Crystal	System	Theory	Remark	Average polar displacement of Mg along a [Å]	Mean polar displacement Δ_Mg along b [Å]	Average c-axis polar displacement of magnesium atoms [Å]	Polarization estimated from nominal ionic charges [μC/cm2]
Be-doped rock-salt MgO (1 Be replacing Mg in 16 formula units)	(111) film, 0% epitaxial strain, R3m structure, pseudocubic cell with a ≤ b ≤ c	r²SCAN+rVV10	not checked against measurements; includes local shifts around the defects	0.017	0.017	0.017	11.3
Be-doped rock-salt MgO (2 Be replacing Mg in 16 formula units)	one quasi-random cell, (111) film at 0% biaxial strain, space group Cm, pseudocubic axes a ≤ b ≤ c	PBEsol	not checked against measurements; includes local shifts around the defects	0.027	0.027	0.012	19.2